Calculated properties

Formula, Space group, Case, Method, Remark, Result
N dopant at the O site of amorphous In-Zn-O with cation ratio In:Zn = 1:3, -, "fourfold oxygen site, bonds before substitution 1.95, 1.98 and 2.01 Å to Zn and 2.22 Å to In, εF at the CBM, ½N₂ and ½O₂ as references", r²SCAN, "a learned potential made the glass; not checked against measurements, and a related check on crystals missed; a single hole may be bound too weakly; one site in one model", E_f (q = 0) 4.56 eV
"molybdenum (110) surface with a half-monolayer (2×1) oxygen overlayer in threefold hollow sites, after adsorption of 7.2 fluorine atoms per square nanometer", -, "removal of one surface atom as Mo(g), surface area of 1.12 nm² per cell", r2SCAN+rVV10, "not checked against measurements; a rebuilt layer, which a real surface needn't reach; an upper bound", "minimum removal energy over the sites sampled, any ligands coming from the surface 7.01 eV"
unimolecular gas-phase decomposition of InH₂(AsH₃) to InH₂ + AsH₃, -, -, PBE0-D3(BJ)//ωB97X-D3(BJ), not checked against measurements, bond dissociation energy at 0 K 0.30 eV
Ti(NH₂)I₂* dissociation into TiI₂* and NH₂* on the N/Ti-terminated TiN(100) surface, -, -, harmonic transition-state theory on r2SCAN+rVV10//rev-vdW-DF2, the same calculation in rev-vdW-DF2 missed its lab check on barriers, "log10 k_fwd (s⁻¹) at 200 °C -1.8; log10 k_fwd (s⁻¹) at 300 °C 0.7; log10 k_fwd (s⁻¹) at 400 °C 2.5; log10(k_rev/s⁻¹) at 300 °C, per site at unit coverages 11.2"
GaMe3 adsorbed on bare anatase TiO2(101), -, "adsorbed as the whole molecule, 0.86 per square nanometre", r2SCAN+rVV10, not checked against measurements, "adsorption energy, negative when adsorption is favourable -1.13 eV"
bilayer of α-In2Se3 (fourfold side up) on α-In2Se3 (fourfold side down) midway between AbBcA BaCcB and AbBcA CbAaC stacking, -, "out-of-plane pressure of 0.5 GPa, stacking labeled bottom to top, anions in uppercase", optB86b-vdW, "not checked against measurements; a layer's own planes slip at some shifts, so it may keep its form only by symmetry; sensitive to the choice of valence shells", energy (enthalpy) relative to AbBcA BaCcB stacking 30.17 meV per unit cell; interlayer gap Δz between the interfacial atomic planes 2.972 Å
gaseous RuO(OH)2⁻, -, "doublet, anion of: dihydroxooxoruthenium", PBE0-D3(BJ)//ωB97X-D3(BJ), -, electronic energy difference E(quartet) − E(doublet) 0.53 eV
"Ge–Si bond-breaking reaction with two HF in aqueous etching of SiGe, modeled by the GeH₂(SiH₃)-SiH₃ cluster", -, "3 more waters included explicitly, 1 mol dm⁻³ etchant with its components already associated, proceeds directly with no adduct", ωB97M-V/SMD//B3LYP-D4, this method missed its lab check, "ΔE_elec of the reactant complex vs. separated reactants -21.2 kJ/mol; electronic energy of the transition state relative to the separated reactants (Ge-F forms, Ge-Si breaks and 4 H transfers) 133.5 kJ/mol; electronic energy change from the isolated reactants to the product complex -22.8 kJ/mol"
gaseous SnMeF, -, name: fluoro(methyl)tin, ωB97M-V without VV10//ωB97X-D3(BJ), not checked against measurements, static electronic polarizability (αxx + αyy + αzz)/3 8.39 Å3
SiGe (F-43m) with Pb on 6.25% of the Si sites (1.5×10²¹ cm⁻³), -, "ordered alloy, periodic array of neutral dopants, at the undoped r2SCAN lattice, no spin-orbit coupling", TASK on r2SCAN geometries, not checked against measurements, "VBM shift upon doping, with host-core alignment 0.112 eV; Bloch character retained by the valence band edge 93 %; lead character of the valence band edge 6.6 %; doping-induced conduction band edge shift (aligned at the host cores) -0.005 eV; retained spectral weight at the conduction band minimum (CBM) 96 %; lead character of the conduction band edge 4.6 %"
4H-SiC, P63mc, "interstitial Fe, 4H polytype, charge -1, spin 1/2, about C1 symmetry, nucleus: Si with 4 C at 1.78 to 1.90 Å, 3.8 Å from the atom with the most spin", r2SCAN on HSE06 geometries, the isotropic part lacks core polarization, ²⁹Si isotropic hf coupling (Axx + Ayy + Azz)/3 -25.2 MHz; anisotropic ²⁹Si hyperfine constant b (A∥ = a + 2b) -1.87 MHz
wurtzite GaN doped with 33.3% Sc on the cation sites, -, "(0001) film, in-plane biaxial strain -3%, a single quasi-random Ga₃₂Sc₁₆N₄₈ configuration", PBEsol, not checked against measurements, "ε11^S (static, ⊥ c) 10.84; εzz (static, z ∥ c) at constant strain 12.35"
gas-phase DEA reaction IrH(PF₃) + e⁻ → Ir(PF₃) + H⁻, -, -, PBE0-D3(BJ)//ωB97X-D3(BJ), "not checked against measurements; includes a large, rough spin-orbit shift", minimum energy thermochemically required for the reaction at 0 K 2.11 eV
gaseous TaF2Cl3, -, name: trichlorodifluorotantalum, ωB97M-V without VV10//ωB97X-D3(BJ), not checked against measurements, static electronic polarizability (αxx + αyy + αzz)/3 12.6 Å3
the gas-phase dissociative ionization e⁻ + CoCl2(C2H4) → CoCl2 + C2H4⁺ + 2 e⁻, -, -, ωB97M-V//ωB97X-D3(BJ), not checked against measurements, minimum energy thermochemically required for the reaction at 0 K 10.76 eV
BP, F-43m, "Ge on P's site at the coherent twin boundary on (111), a rotation twin, charge -1", r2SCAN (VASP), -, "Bader charge of Ge at the site nearest the fault plane 0.4 e; closest germanium–boron contact at the position nearest the plane of the fault 2.047 Å; off-center displacement of Ge at the site closest to the fault plane 0.00 Å; net atomic charge of Ge from Bader analysis, far from the fault 0.4 e; minimum Ge–B distance far from the fault plane 2.044 Å; off-site shift Δr(Ge) at a site remote from the fault 0.00 Å"